Calculated properties

## amorphous oxide of In and Zn in the atomic ratio 5:1, In atom (bonded to 6 O at 2.15 to 2.28 Å), no defects, quench #4
r2SCAN meta-GGA results
remark: such values missed their lab check, which had only other elements; a learned potential made the glass
indium-115 quadrupolar coupling C_Q: -71 MHz
EFG tensor asymmetry: 0.83

## interstitially incorporated Zr in amorphous W₅₀Si₂₀N₃₀, geometry-optimized from the largest cavities, site average
r2SCAN meta-GGA results
remark: not checked against measurements; a learned potential made the glass; the glass settled further at some sites
solution energy relative to bulk Zr: -1.21 eV